Task: estimate the DFT (PBE) result for a neutral Si vacancy (next to 4 Ge) in Ge3Si in P-1 (32-atom cell).
Answer: mean outward shift of the defect site's first shell of neighbours -0.172 Å and largest shift of a host atom 0.447 Å

Q: What does PET-MAD-S 1.6+D3(BJ) (machine-learned potential) give for ordered InP0.4As0.6 in R3m?
A: The energy of formation is -0.36 eV per atom.

Task: estimate the LAK result for magnesium on the bismuth site in a sheet of BiSbSe3 (1 in 4) (remark: doubtful: it includes the strain energy of another functional's geometry).
Answer: substitution energy -1.30 eV

Q: What does DFT (PBEsol) give for Li2NbBiO6 in R-3?
A: The hole mass (harmonic mean over directions) is 2.133 m_e, the shear modulus (Hill average) is 76.86 GPa, the Young's modulus (Hill average) is 192.0 GPa, the elastic constant C11 is 227.7 GPa and the elastic constant C12 is 57.13 GPa.

Task: estimate the r2SCAN meta-GGA result for a neutral vacancy on the tungsten sublattice (site 1 of 2) in WRuN2 in P3m1 (32-atom cell, from the pure elements).
Answer: defect formation energy -0.59 eV

Q: What does DFT-LDA give for ZnSnO3 in R32?
A: The theoretical widest gap near the Fermi level is 1.034 eV and the theoretical gap between filled and empty levels is 1.034 eV.
Measurements on ZnSnO3 (phase not stated) find a band gap of 3.5 eV (1e+20 carriers per cm³).

Task: estimate the DFT (PBE) result for a neutral N vacancy (next to 3 Hf and 3 Ti) in Ti2HfCN2 in P3m1 (under +2.4% of biaxial strain in the (0001) plane, 24-atom cell, from the pure elements) (remark: doubtful: it includes the strain energy of another functional's geometry).
Answer: defect formation energy 3.13 eV

Q: What does PBE0@PBE give for a (010) slab of Ga3PAsSb in Cm (8.2 Å film)?
A: The ionization potential is 5.64 eV.